Calculated properties

With LDA on r²SCAN+rVV10 geometries, we obtain for a slab model of the orthorhombic Pca21 ZrO2 (011) surface (free-standing, 8 cation layers) (polar axis c, with 2 H2O taken up on each face per 38 Å² cell) (remark: the same calculation in r2SCAN+rVV10 missed its lab check; includes the effect of the field from its faces' net charge; the bare film is only metastable; it may have no barrier to the lower form; only metastable) an average adsorption energy E_ads per H2O molecule, referenced to the clean slab (negative if favourable) of -1.868 eV.
Calculations on a free-standing (101) film of 6 cation layers cut from polar orthorhombic (Pca21) HfO2 (polar axis c, with 1 × (OH⁻ added on the positive face and H⁺ added on the negative face) per 36 Å² cell) with r²SCAN on r²SCAN+rVV10 geometries (remark: not checked against measurements; the bare film is only metastable) yield an E(products) − E(reactants) per pair of charges put on the faces when the bare slab takes up H2O of -3.390 eV.